DFT results

| Crystal | Symmetry | Case | Functional | Remark | Result |
|---|---|---|---|---|---|
| amorphous indium gallium oxide with an atomic In:Ga ratio of 3:1 | - | Ga atom (bonded to 4 O at 1.84 to 1.93 Å), pristine, quenched model 3 | r²SCAN with semicore states | such values missed their lab check; a learned potential made the glass | C_Q (e²qQ/h) of ⁷¹Ga -23.0 MHz |
| monoclinic HfO2 | P21/c, no. 14 | Mg-on-Hf substitution (MgHf), μi = μi(pure element) for every species | DFT-HSE06 | a hybrid suits this metal reservoir poorly; not checked against measurements | formation energy for EF in the middle of the band gap 4.53 eV; defect charge state q (EF at midgap) -2 e; defect formation energy at the valence band maximum (q = 0) 7.59 eV; defect formation energy at the valence band maximum (q = -2) 10.21 eV |
| dissociation of an isolated InHCl molecule into InH and Cl⁻ upon capture of a free electron | - | - | CCSD(T)//ωB97X-D3(BJ) | not checked against measurements | thermochemical threshold Eth(0 K) -0.91 eV |
| HCOOH adsorbed on TiN(111), with a full layer of NH in the places of the next N | - | coverage 1.08 per nm², intact | r²SCAN+rVV10 | not checked against measurements; an idealized termination | ΔE_ads (negative means binding) -0.57 eV |